LaYSn2Sb2O12 (space group P31m) by GGA-PBEsol -> electron band mass 0.50 m_e
ordered GaSe0.5S0.5 (space group Imm2), isolated sheet, layer count 1 by rev-vdW-DF2 -> electron band mass 0.20 m_e
TiSnPtS6 (space group R3), isolated sheet, 2 layers thick by rVV10 -> electron band mass 1.04 m_e
FrLiMgTe2 (space group I-4m2) by r2SCAN+D3(BJ)-ATM -> electron band mass 0.38 m_e
Ba2ZnNAs (space group P21/m) by PBEsol+D3(BJ) (remark: doubtful) -> electron band mass 0.31 m_e
NaCoNi2O6 (space group C2/m) by TASK -> electron band mass 3.20 m_e
Ga5P2AsSb2 (space group Imm2) by r²SCAN -> electron band mass 0.07 m_e
BaMg2Bi2 (space group I4/mmm) by mBEEF -> electron band mass 0.22 m_e
CaZnSiGeN4 (space group I-4) by r²SCAN -> electron band mass 0.28 m_e
Ag3AuIn4O8 (space group R-3m) by r²SCAN -> electron band mass 0.51 m_e
ordered Cs0.5Rb0.5BrF6 (space group R-3m) by HSE06 (remark: doubtful) -> electron band mass 2.99 m_e
ordered Sn0.2Ge0.8S0.4Se0.6 (space group R3m) by r2SCAN-L (remark: doubtful: the gap is so narrow that the bands may be inverted) -> electron band mass 0.16 m_e
LaAlSiO5 (space group C2/c) by r²SCAN (remark: doubtful: two programs disagree under PBEsol) -> electron band mass 7.69 m_e
YNbSe4 (space group I4_1/a) by GGA-PBEsol -> electron band mass 1.06 m_e
ordered CuInSe0.25S1.75 (space group Imm2) by r²SCAN (remark: doubtful: the gap is so narrow that the bands may be inverted) -> electron band mass 0.07 m_e
InTaOBr4 (space group C2), isolated sheet, layer count 1 by GGA-PBEsol -> electron band mass 0.44 m_e
CdHgMgO3 (space group Cc) by GGA-PBEsol (remark: doubtful: the gap is so narrow that the bands may be inverted) -> electron band mass 0.09 m_e
ZrSnS4 (space group Pmn21) by r2SCAN+rVV10 -> electron band mass 0.50 m_e
ordered YCd0.5Mg0.25Zn0.25AsO (space group I-42m) by r2SCAN+D3(BJ)-ATM -> electron band mass 1.03 m_e
KLuO2 (space group P6_3/mmc) by optPBE-vdW -> electron band mass 0.41 m_e
KScTi2O6 (space group C2/c) by WC -> electron band mass 1.71 m_e
ordered K2Na0.25Li0.75P (space group Imm2) by GGA-PBEsol -> electron band mass 0.17 m_e
AgLiCdSiSe4 (space group I-4) by optB86b-vdW -> electron band mass 0.16 m_e
Rb2Cd2OSe2 (space group C2/m) by r²SCAN -> electron band mass 0.23 m_e